First-principles data

L12 TiPd3 in Pm-3m, (100) surface, ending in 2 Pd over TiPd
functional: r²SCAN
E_vac − EF: 4.52 eV

(100) monoclinic Pu3Si2 surface in P21/c, Si-terminated, with Pu beneath
functional: r²SCAN
displacement of surface silicon atoms away from the middle of the slab: -0.09 angstrom

orthorhombic La6BO6N3 in Cmcm, V_La⁰ defect, 4c site (0, 0.05, 0.25), under La-rich conditions
functional: r²SCAN
energy of formation with atoms fixed at their unrelaxed positions: 11.70 eV

monoclinic YBiSe3 in P21/m, N_Se defect, on the 2e position, fractional coordinates 0.98, 0.25, 0.66
functional: HSE
(+/-) thermodynamic transition level above the valence band edge: 0.29 eV
(+/-) thermodynamic transition level below the conduction band edge: 1.63 eV

CeYbSe3 in Cmcm, (001) surface, ending in CeSe over Se
functional: r2SCAN+rVV10
E_vac − EF: 4.24 eV

4H-aluminum nitride, V_N defect, Wyckoff position 2a (0, 0, 0.31)
functional: DD-RSH-CAM
(3+/2+) thermodynamic transition level above the valence band edge: 1.35 eV
(2+/+) thermodynamic transition level above the valence band edge: 1.61 eV
(2+/+) thermodynamic transition level below the conduction band edge: 4.72 eV
(+/0) thermodynamic transition level above the valence band edge: 4.81 eV
(+/0) thermodynamic transition level below the conduction band edge: 1.52 eV
(0/-) thermodynamic transition level above the valence band edge: 5.34 eV

(011) triclinic C9H9ClCuN5 surface in P-1, H-terminated, with H and CH beneath, from the bulk band edges
functional: r2SCAN+rVV10
ionization potential (IP): 5.70 eV

wurtzite zinc oxide, Cu_Zn defect, at the chemical potential limit most favorable to the defect
functional: r2SCAN with HSE06 band edges
charge-state 0 formation energy (EF at the VB maximum): 0.87 eV
charge-state -1 formation energy (EF at the VB maximum): 3.40 eV

wurtzite gallium nitride, nearest-neighbor Ca_Ga–Cd_Ga pair
functional: HSE
complex binding energy (Fermi energy at the valence band edge, isolated defects minus complex): 0.26 eV
complex binding energy (Fermi energy at mid-gap, isolated defects minus complex): -0.50 eV
complex binding energy (Fermi energy at the conduction band edge, isolated defects minus complex): -0.50 eV
complex binding energy (neutral defects, isolated defects minus complex): 0.26 eV

InGaZnO4 in P2/m, N on O's site next to Sn on In's site, an ordered alloy
functional: HSE
remark: N_O–Sn_In(+5) may not be converged; shallow levels aren't counted
highest stable q: 5 e

(10-11) rhombohedral thallium bismuth telluride surface in R-3m, terminated by half a layer of Bi, with Te beneath
functional: r2SCAN+rVV10
displacement of surface bismuth atoms away from the middle of the slab: -0.44 angstrom

rock-salt zirconium nitride, carbon hopping between interstitial positions
functional: r²SCAN
Em (3D): 2.18 eV

Mg0.2Zn1.8PN3 in Cmc21, chemically disordered alloy
functional: r²SCAN
mixing enthalpy ΔH_mix: 0.2 meV per atom
interaction parameter Ω: 0.006 eV per shared site
mass density: 5.16 g/cm3
relative volume deviation from Vegard's law: 0.0 %

(001) tetragonal Ba3Ru2O7 surface in I4/mmm, O-terminated, with Ba beneath
functional: r²SCAN
displacement of surface oxygen atoms away from the middle of the slab: -0.01 angstrom

monoclinic gallium oxide, nearest-neighbor S_O–Ga_i pair
functional: PBE0
remark: S_O–Ga_i(+3) may not be converged
(3+/+) thermodynamic transition level above the valence band edge: 4.02 eV

(101) tetragonal YAu2Si2 surface in I4/mmm, Y-terminated, with Au beneath
functional: r²SCAN
E_vac − EF: 2.84 eV

Ca2MgO3 in P-3m1, Li on Mg's site
functional: DD-RSH-CAM
remark: further charges may be stable
(+/0) thermodynamic transition level above the valence band edge: 1.33 eV
(+/0) thermodynamic transition level below the conduction band edge: 6.21 eV
(0/-) thermodynamic transition level above the valence band edge: 1.83 eV
(0/-) thermodynamic transition level below the conduction band edge: 5.71 eV

(010) orthorhombic NdRhSi2 surface in Cmcm, Rh-terminated, with 2 Si beneath
functional: r²SCAN
E_vac − EF: 4.30 eV

(110) orthorhombic Ag2FeSnSe4 surface in Pmn21, FeSe-terminated, with Se beneath, from the bulk band edges
functional: HSE
electron affinity: 4.73 eV

Cs2RbGe2Br7 in C2/m, Ga on Ge's site
functional: r2SCAN+rVV10 with HSE06 band edges
(0/-) thermodynamic transition level above the valence band edge: 0.89 eV
(0/-) thermodynamic transition level below the conduction band edge: 0.88 eV

YCu2Si2 in I4/mmm, (103) surface, ending in Cu over Si
functional: r²SCAN
surface energy γ: 1.42 J/m^2

BaSiF6 in R-3m, O on F's site
functional: r2SCAN with HSE06 band edges
unpaired electron number in the q = +1 state: 2
unpaired electron number in the q = 0 state: 1
unpaired electron number in the q = -1 state: 0.00

Sr2VN3 in C2/c, (010) surface, ending in 2 Sr over 2 N
functional: r²SCAN
energy of occupied surface states above the valence band maximum: 0.12 eV
empty surface state depth below EC: 0.21 eV
mean tensile surface stress (τ11 + τ22)/2: 1.4 N/m

Cs3LiTi7O16 in P1, self-trapped electron
functional: r²SCAN
trapping energy: 0.56 eV
level position below the CBM: 1.49 eV
lattice distortion energy: 0.93 eV